DFT results

| crystal | space group | theory | G-modulus [GPa] | Young modulus [GPa] |
|---|---|---|---|---|
| Ni3Cu2Al | P-3m1 | DFT (r2SCAN) | 82 | 214 |